First-principles data

r2SCAN gives InGa3NP2As in Pmm2 (-3% biaxial strain in the (001) plane) (remark: without LO-TO splitting) a highest Γ-point phonon frequency of 570 cm⁻¹. LDA gives Au1 Cl1 Na2 in Fm-3m, No. 225 (remark: without LO-TO splitting) a highest Γ-point phonon frequency of 161 cm⁻¹.